Calculated properties

## aqueous-phase scission of the Si-O linkage by H3PO4 with H3O⁺ in the Si(CH3)(OH)2-OSiH3 cluster representing a low-κ organosilicate dielectric, with 3 extra water molecules treated explicitly, 1 mol L⁻¹ preassembled etchant, via an associative pathway
ωB97M-V/SMD//B3LYP-D4 results
remark: this method missed its lab check
gas-phase electronic part of the Gibbs energy barrier at 25 °C: 5.6 kJ/mol
continuum solvation part of the Gibbs energy barrier at 25 °C: 6.0 kJ/mol
zero-point part of the Gibbs energy barrier at 25 °C: 4.7 kJ/mol
thermal enthalpy part of the Gibbs energy barrier at 25 °C: -3.5 kJ/mol
entropic (-TΔS) part of the Gibbs energy barrier at 25 °C: 62.5 kJ/mol

## aqueous cleavage of the Si-N bond of SiF3-N(SiH3)2 (a cluster model of silicon nitride) by water (helped by NH4⁺), plus 3 explicit H2O, etchant conc. 1 M, proceeding associatively
ωB97M-V/C-PCM//B3LYP-D4 results
remark: this method missed its lab check; in ωB97M-V/SMD it lies below a neighboring minimum, so is no barrier from that side
Gibbs energy of the second transition state relative to the separated reactants (H transfer, 25 °C): 28.3 kJ/mol

## hydroxyl-terminated α-Al2O3(0001) (bridging OH, 15.3 nm⁻²), ordered monolayer of the aminosilane C14H16F17NSi (O-H* + R-SiMe2(NMe2) → O-SiMe2R* + HNMe2, R = 1H,1H,2H,2H-perfluorodecyl)
r2SCAN+rVV10 on rev-vdW-DF2 geometries results
remark: not checked against measurements; a small difference, which magnifies errors
reaction energy per added molecule (on going from 2.04 to 2.56 per nm², negative if favourable): -1.1 eV
reaction energy per added molecule (on going from 2.56 to 3.41 per nm², negative if favourable): 5.1 eV

## amorphous HfO2 film surface with an areal OH density of 6.7/nm², reaction O-H* + BuCHCH2 → O-(BuCHCH2·H)* (BuCHCH2 = 1-hexene), lateral cell area 1.19 nm², under 10 Pa of gas
transition-state theory on rev-vdW-DF2//r2SCAN+rVV10 results
remark: this method missed its lab check on sticking probabilities; includes a surface proton's move; one patch of a glass that a learned potential made
log10 of the reverse rate constant in s⁻¹ (250 °C): 0.2

## amorphous SiO2 surface model (OH coverage = 4.1 nm⁻²), band of the antisymmetric Si-C stretch of CH3 bonded to Si (mixed with the skeletal bend at Si bonded to two C, Cl and O; rock of CH3 bonded to Si; one mode per cell) at the reacting site after the step O-H* + SiMe3Cl → O-SiMe2Cl* + CH4, simulation cell of 1.5 nm²
DFT (PBEsol) results
remark: such values missed their lab check in r2SCAN+rVV10; one small patch, and a learned potential made the glass; the product may have lower forms
harmonic wavenumber: 798 cm-1

## the gas-phase reaction ScCp3 → ScCp2 + Cp
r2SCAN-D4//PBE0-D3(BJ) results
remark: not checked against measurements
reaction enthalpy at 298 K: 291.2 kJ/mol

## CH3N(C)CH2CH2NCH(a) → CH3N(C)CH2CH2N(a) + CH(a), NiAl(110), Al/Ni termination
rev-vdW-DF2 results
remark: not checked against measurements
reaction energy (each species adsorbed separately): -0.28 eV

## amorphous In-Ga-O (In:Ga = 1:1) containing one interstitial O2 molecule, mean of void-adjacent sites
HSE06 (relaxed in HSE06) results
remark: a learned potential made the glass; not checked against measurements, and a related check on crystals missed
transition level below conduction band (0/-2): 0.62 eV
transition level below conduction band (0/-1): 0.70 eV
transition level below conduction band (-1/-2): 0.52 eV

## beryllia (BeO) (#186), (0001) I1 intrinsic stacking fault, ε⊥ = +3% (tension positive), energies as enthalpies at the resulting constant normal stress
DFT (r2SCAN) results
expansion normal to the fault: 0.006 Å
step in an electron's potential energy across the fault (going towards the cation face): -0.095 eV

## reaction SiH3(NC4H8)⁺(g) → SiH3⁺(g) + NC4H8(g), ligand: pyrrolidino
ωB97M-V//ωB97X-D3(BJ) results
remark: not checked against measurements
dissociation energy at 0 K: 4.02 eV

## wurtzite AlN co-doped with Ca (8.33% of cation sites) and Ti (8.33% of cation sites), zero external stress, single Al40Ca4Ti4N48 SQS cell, concerted ferroelectric switching via layered hexagonal geometry
DFT (LDA) results
remark: the same calculation in r2SCAN+rVV10 missed its lab check; real films switch at far lower fields
intrinsic coercive field from the path's steepest slope (forward): 20.0 MV/cm
intrinsic coercive field from the path's steepest slope (backward): 18.9 MV/cm

## low-density amorphous structure of InGaZnO4 at 5.53 grams per cubic centimetre, O atom (bonded to 1 In, 2 Ga and 1 Zn at 1.83 to 2.24 Å), defect-free quenched configuration #2
r2SCAN with semicore states results
remark: such values missed their lab check; a learned potential made the glass
quadrupole coupling C_Q of ¹⁷O: -3.13 MHz

## Al2O3 on the In-terminated InAs(001) surface, O atom (bonded to 1 Al at 1.71 Å and 1 In at 2.01 Å with an angle of 140°; 0.1 Å into the InAs from the interface) in a stack
r2SCAN ΔSCF on HSE06 geometries results
remark: atoms' shifts narrowly missed their lab check; one small model of the interface; includes this model's interface dipole
core-level O 1s binding-energy shift (relative to the mean line inside the amorphous Al2O3): -2.15 eV

## amorphous phase of In-Ga-Zn-O with 3:1:2 cation stoichiometry, O atom (neighbours Zn at 1.98 Å (which has 4 O), In at 2.16 Å (5 O), In at 2.17 Å (6 O), In at 2.59 Å (5 O)), pristine, quenched model 2, 1 eV broadening, energies calibrated against the measured ZnO peak
r2SCAN with a full core hole results
remark: not checked against measurements; a learned potential made the glass
peak cross-section of the O K-edge absorption (1st of 2 peaks): 0.92 Mb
peak cross-section of the O K-edge absorption (2nd of 2 peaks): 0.42 Mb

## oxygen vacancy in amorphous mixed Ga–Zn oxide, metal ratio Ga:Zn = 1:5, mean over sites, EF = Ec, versus ½O2
hybrid DFT (HSE06) results
remark: a learned potential made the glass; not checked against measurements
formation energy (charge +2): 4.18 eV
formation energy (charge 0): 3.43 eV

## free-standing Hf0.5Zr0.5O2 slab (parent phase: polar orthorhombic Pca21, orientation: (011), cation layers: 8), alternating hafnium and zirconium planes, polar c axis, lattice relaxed in the film plane, areas taken as cut, both faces bare and named by the polarization as cut
one-shot HSE06 on r2SCAN+rVV10 orbitals and geometries results
remark: not checked against measurements; the film left that phase as it relaxed, and what it became depends on the search; the k-mesh can miss a band edge
ionisation energy (polarization's positive face): 7.61 eV
ionisation energy (polarization's negative face): 7.61 eV
electron affinity (polarization's positive face): 1.98 eV
electron affinity (polarization's negative face): 1.98 eV
theoretical band gap (counting any surface states): 5.63 eV

## ZrN (Fm-3m), Al on N's site, rich limits set by the pure elements or spontaneous vacancies, ignoring other compounds
DFT (r2SCAN) results
remark: not checked against measurements
solution energy (Zr-rich, Al from bulk Al): 4.68 eV
solution energy (N-rich, Al from bulk Al): 6.90 eV

## clean anatase TiO2(001) with adsorbed HCl, coverage 0.78 per nm², reacted: split into Cl (on Ti) and H (on O), 1 Cl-H bond opened
HSE06-D3//r2SCAN+rVV10 results
remark: not checked against measurements; the real surface's reconstruction is left out; other products may be lower
reactive adsorption energy from the gas (negative if exothermic): -2.47 eV

## gaseous Ni(CO)(PMe3), name: carbonyl(trimethylphosphine)nickel
binary-encounter-Bethe (BEB) theory on Hartree-Fock orbitals with an ωB97M-V threshold results
remark: not checked against measurements; its ionization threshold is unsure; Hartree-Fock's electronic state may differ from DFT's
electron-impact ionization rate coefficient (Maxwellian electrons, kT = 2 eV): 7.9e-16 m³/s
electron-impact ionization rate coefficient (Maxwellian electrons, kT = 3 eV): 4.3e-15 m³/s
electron-impact ionization rate coefficient (Maxwellian electrons, kT = 5 eV): 2.3e-14 m³/s
electron-impact ionization rate coefficient (Maxwellian electrons, kT = 10 eV): 1.2e-13 m³/s

## amorphous phase of In-Ga-Zn-O with 3:2:1 cation stoichiometry, In atom (neighbours O at 2.10, 2.16, 2.17 and 2.21 Å; H at 1.81 Å; nearest metal In at 3.26 Å; 1.81 Å from the defect) at an O vacancy holding two H (charge 0; as two H on metals; the missing O was bonded to 2 In, 1 Ga and 1 Zn; nearest metals Zn at 1.9 Å, Ga at 2.1 Å, In at 2.5 Å, In at 3.1 Å and In at 3.6 Å)
DFT (r2SCAN) results
remark: not checked against measurements; a learned potential made the glass; with the core hole its sign may differ
initial-state In 1s binding-energy shift (relative to its element's mean in the defect-free film): -0.04 eV
initial-state In 1s binding-energy shift (relative to the same atom without the defect): -0.39 eV

## SiMe3(NMe2) adsorbed on Ru(0001), with a full layer of H in fcc hollows, molecularly adsorbed at 0.99 per nm²
r2SCAN+rVV10 results
shortest nonbonded distance from adsorbate H to surface Ru: 2.95 Å
largest change in Si-N bond length on adsorption: 0.022 Å

## amorphous Si3N4
HSE06 on r2SCAN+rVV10 cells results
remark: a learned potential made the glass
theoretical gap with tail states: 4.31 eV

## TaNBr2* → TaNBr* + Br* on the N-terminated ε-TaN(10-11) surface
optB88-vdW//rev-vdW-DF2 results
remark: this method puts whole depositions too far uphill
reaction energy (each species adsorbed separately): -0.10 eV

## Nb on Hf's site in a stack of monoclinic HfO2(010) between Mo(110) electrodes with 5.6 more O per nm², 3.2 Å from the electrode's outer plane at interface 1, in the monoclinic HfO2, at a site bonded to 7 O, 9.4×10¹³ per cm²
hybrid DFT (HSE06) results
remark: one site in one model; a hybrid's energy for a metal is a doubtful reference; not checked against measurements
formation energy at the electrode's Fermi level (against bcc Nb and hcp Hf): 2.89 eV

## antipolar Pbca-HfO2 with 6.25% of the host cations replaced by silicon, film constrained in plane to the (001) net of the polar phase, biaxially strained by -3%, own lowest-energy orientation, alloy modeled by one Hf30Si2O64 SQS
r2SCAN+rVV10 results
volume per cation site: 32.23 Å³
mean in-plane stress (positive if tensile): -2.5 GPa

## B-doped polar orthorhombic Hf0.5Zr0.5O2 (Pca2₁) with B on 6.25% of cation sites and charge-compensating vacancies on 1.56% of O sites, zero external stress, random alloy modelled by one Hf15Zr15B2O63 SQS
r2SCAN+rVV10 results
effective coordination number of O: 3.1
mean bond length of O: 2.057 Å

## H3PO4-promoted aqueous-phase hydrolysis of the Si-N linkage in the Si(OH)3-NHBH2 cluster representing SiBN, 3 extra explicit H2O, [etchant] = 1 M, direct route, no adduct
r2SCAN-D4/SMD//B3LYP-D4 results
remark: this method missed its lab check; the change with temperature is unreliable; ωB97M-V's Si-N barriers are far below those from measured etch rates
log10 of the Eyring rate per bond in s⁻¹ (80 °C, 1 mol/L of etchant): -2.2
log10 of the Eyring rate per bond in s⁻¹ (160 °C, 1 mol/L of etchant): -1.2

## molybdenum (Mo) (#229), gold replacing molybdenum at the pure edge (1/2)⟨111⟩ dislocation, Burgers vector b = 1/2⟨111⟩, ξ = ⟨112⟩, glide on (110), linear defect density of 1 per 7.7 Å
DFT (PBEsol) results
distance from Au to its nearest atom (at the core): 2.71 Å
Löwdin charge of Au (at the core): 0.52 e
distance of its best site from the core's centre: 1.8 Å
excess Voronoi volume of its best site in the clean core: 15.5 %

## As4 Ca1 Rh6 (#187), r²SCAN geometry
DFT (r2SCAN) results
mean Fermi velocity: 3.52 ×10⁵ m/s

## gas-phase dissociation SiCl(NMe2)2 → Si(NMe2)2 + Cl
PBE0-D3(BJ)//ωB97X-D3(BJ) results
remark: not checked against measurements
bond dissociation energy at 0 K: 3.05 eV

## wurtzite AlN co-doped with Zn (33.3% of cation sites) and Ta (16.7% of cation sites), zero external stress, random alloy modelled by one Al24Zn16Ta8N48 SQS
r2SCAN+rVV10 results
remark: not checked against measurements
lattice constant a: 3.227 Å
lattice constant c: 5.056 Å

## nitrogen–iron neutral-atom pair in isolation, unrestricted formalism, lowest electronic state obtained
scalar-relativistic PBE0 results
remark: unlike r2SCAN's
net number of unpaired spins (0.35 Å apart): 1